Computed values

Sr2Ti6O11N2 (Cm) was studied in r²SCAN, where its elastic tensor component C44 equals 80.2 GPa, its elastic tensor component C55 equals 43.2 GPa, its elastic tensor component C66 equals 62.8 GPa, its elastic tensor component C15 equals 10.3 GPa, its elastic tensor component C25 equals 11.3 GPa and its elastic tensor component C35 equals 16.1 GPa.
Sc4CoRu (P4/mmm) was studied in r²SCAN, where its bulk elastic modulus equals 81 GPa.
Within r²SCAN, Sr2PdH6 (I4/mmm) is found to have a 4d orbital population per Pd atom (occupied states) of 9.2, an EF-referenced center of mass of the occupied Pd 4d partial DOS of -4.16 eV, a 1s orbital population per H atom (occupied states) of 1.4 and an EF-referenced center of mass of the occupied H 1s partial DOS of -4.07 eV.
Within r2SCAN+rVV10, La4GeAsS2 (P2/m) is found to have an EF-referenced center of mass of the occupied S 3p partial DOS of -4.23 eV.
Within r²SCAN, MgInGa4 (F-43m) is found to have an average volume per atom of 19.7 Å3/atom.
Within r2SCAN+rVV10, CuGaTeSe (R3m) is found to have a bulk elastic modulus of 61 GPa.
Li2CaThCl8 (P-1) was studied in HSE06, where its theoretical direct band gap equals 5.76 eV, its theoretical E_gap with SO coupling equals 5.65 eV and its theoretical direct gap Eg,dir with spin-orbit coupling included equals 5.75 eV.
Within r²SCAN, Sc6CAs2 (P21/c) is found to have a magnetisation μ0M of 0.11 T and a spin polarization ratio at the Fermi level of 12 %.
Within r²SCAN, La2CuAl (Imm2) is found to have a 3p orbital population per Al atom (occupied states) of 2.1 and an EF-referenced center of mass of the occupied Al 3p partial DOS of -1.89 eV.
CrOF3 (P41) was studied in r2SCAN+U, where its electron effective mass in the ab plane equals 9.8 m0 and its me*[001] equals 9.9 m0.
Within r²SCAN, GdZrAu2Ga2 (P-6m2) is found to have an avg. Im ε_inter for λ from 800 to 2500 nm of 17.
Within r2SCAN shifted to the HSE06 gap+SOC, BiNbO4 (C2/c) is found to have a threshold energy for direct absorption of 1 per micrometer of 3.30 eV, a theoretical blueshift of the absorption onset from the bandgap of 0.18 eV, a threshold energy for direct absorption of 10 per micrometer of 3.49 eV, a linear absorption coefficient (direct transitions, 589 nm) of 0.00 per μm and a theoretical maximum power conversion efficiency of a 0.5 μm thick solar cell from direct absorption of 2.1 %.
Sc2Pd8Te (P4/mmm) was studied in r²SCAN, where its closest Pd–Te contact distance equals 2.68 angstrom, its closest Sc–Pd contact distance equals 2.78 angstrom and its shortest Pd–Pd distance equals 2.80 angstrom.
Within r2SCAN+U, ordered W0.5Mo0.5F3 (R-3) is found to have an elastic tensor component C15 of -3.3 GPa.
Within r²SCAN, Y6P5Br (C2/m) is found to have an average atomic basin volume of yttrium from Bader analysis of 15.4 Å^3, an average atomic basin volume of phosphorus from Bader analysis of 31.2 Å^3 and an average atomic basin volume of bromine from Bader analysis of 29.8 Å^3.
Y2Pt4Ga3 (Cmce) was studied in r²SCAN, where its small-sphere absorption in water over the 400–700 nm range equals 18 μm²/μm³ and its small-sphere absorption in water over the 700–1350 nm range equals 5.6 μm²/μm³.
Within r2SCAN+U, KUTiO5 (C2/c) is found to have a formation energy relative to the convex hull of 34 meV atom⁻¹ and a crystal density of 5.11 g/cm³.
YRh2Zn (Fm-3m) was studied in r²SCAN, where its average volume per atom equals 16.4 Å3/atom.
Within r2SCAN+rVV10, Tl3BSe3 (P21/m) is found to have a 6s orbital population per Tl atom (occupied states) of 1.8, a Tl 6s-band center vs. VBM (occupied states) of -4.75 eV, a 6p orbital population per Tl atom (occupied states) of 1.0, a 2p orbital population per B atom (occupied states) of 2.3, a 4p orbital population per Se atom (occupied states) of 4.4 and a Se 4p-band center vs. VBM (occupied states) of -2.47 eV.
Within r2SCAN+rVV10 shifted to the HSE06 gap, CuTiPS5 (P-1) is found to have a RI (λ = 589 nm, close to the ac-plane normal) of 2.98, a refractive index (589 nm, nearly ⊥ ab plane) of 3.33 and an a-axis refractive index at 589 nm of 3.83.
Within r2SCAN+rVV10 shifted to the HSE06 gap, SrCeAsP (R3m) is found to have a refractive index in the long-wavelength limit of 3.43, an ε∞ of 11.7, a 589 nm refractive index of 4.16, a birefringence in the long-wavelength limit of 0.392, an optical anisotropy Δn (589 nm) of 0.934 and a threshold energy for direct absorption of 1 per micrometer of 1.55 eV.
MgNbZn6 (P4/mmm) was studied in r²SCAN, where its spectral reflectance R(λ) at 450 nm equals 56 %, its spectral reflectance R(λ) at 550 nm equals 56 %, its spectral reflectance R(λ) at 633 nm equals 58 % and its spectral reflectance R(λ) at 650 nm equals 57 %.
Within r2SCAN+rVV10 shifted to the HSE06 gap, C11H19N3O6 (P-1) is found to have a refractive index in the long-wavelength limit of 1.65, an ε∞ of 2.73, a 589 nm refractive index of 1.68, a birefringence in the long-wavelength limit of 0.225, an optical anisotropy Δn (589 nm) of 0.252 and a constringence of 35.
Eu(CH3ON)2(HCO2)3 (C2) was studied in r²SCAN, where its electron effective mass equals 25.00 m0.
Within r²SCAN, Zr3Ni8Au (P3m1) is found to have a magnetization M of 0.02 Bohr magnetons per atom.
Within r²SCAN, ScPd14In (P4/mmm) is found to have a Vzz at the Sc nucleus of -0.75 ×10²¹ V/m², an asymmetry parameter of the electric field gradient at Sc of 0.00, a Sc NQCC (absolute value) of 3.97 MHz, a position of the highest-frequency peak in the scandium NQR spectrum of 0.851 MHz, a Vzz at the In nucleus of -0.40 ×10²¹ V/m² and an asymmetry parameter of the electric field gradient at In of 0.00.
Within r2SCAN+rVV10, BBr3 (P63/m) is found to have a closest B–Br contact distance of 1.90 angstrom.
Within r2SCAN+rVV10, C18H22N2O6 (C2) is found to have a shear modulus μ of 4.7 GPa, a tensile modulus of 12.5 GPa, a Poisson's ratio ν of 0.33, a crystal density of 1.39 g/cm³, a bulk modulus B of 11.6 GPa and an elastic anisotropy index Aᵁ of 1.1.
Na3CeHo2S6 (C2/m) was studied in r²SCAN, where its b-axis electron effective mass equals 0.77 m0, its effective electron mass at 6° to the a* axis equals 0.79 m0 and its electron effective mass me* at 6° from c equals 0.85 m0.
Within r2SCAN+rVV10, Tl3BiPu3Se8 (R-3m) is found to have a maximum local spin magnetic moment μ_spin within a sphere of 4.62 μB.
SrVNiAs2 (I-4m2) was studied in r²SCAN, where its volume dependence of the magnetic moment, ∂ln m/∂ln V equals 1.29 and its bulk modulus B equals 68.9 GPa.
Within r²SCAN, La2RuAg (Fm-3m) is found to have a bare plasma frequency ωpl of 4.55 eV, a square root of the mean-square Fermi velocity of 5.41 ×10⁵ m/s and a resistivity–mean free path product (ρλ) of 13.2 ×10⁻¹⁶ Ω m².